Simulation summary

Formula	System	Method	Result
H/Cu(111) at a coverage of 18.2 atoms/nm²	recoil ejection of H from the surface, kick along the outward normal to the H atom, which has 3 H-Cu bonds to the surface and is outermost, 0.66 nm² cell at 0 K, one trajectory after a recoil of 2.491 eV	r2SCAN molecular dynamics	displacement of H along the outward surface normal after 2.55 fs 0.54 angstrom; displacement of H along the outward surface normal after 5.75 fs 1.06 angstrom; displacement of H along the outward surface normal after 10.77 fs 1.58 angstrom; displacement of H along the outward surface normal after 16.95 fs 2.01 angstrom
H-terminated Si(100)-(2×1) (one H per dimer atom)	recoil ejection of H from the surface, kick 25° from the outward normal at a random open azimuth to the H atom, which has 1 H-Si bond to the surface and is outermost, 1.18 nm² cell at 0 K, one trajectory after a recoil of 3.866 eV	r2SCAN molecular dynamics	displacement of H along the outward surface normal after 2.46 fs 0.56 angstrom; displacement of H along the outward surface normal after 5.25 fs 1.01 angstrom; displacement of H along the outward surface normal after 10.78 fs 1.56 angstrom; displacement of H along the outward surface normal after 18.32 fs 2.06 angstrom; displacement of H along the outward surface normal after 27.14 fs 2.52 angstrom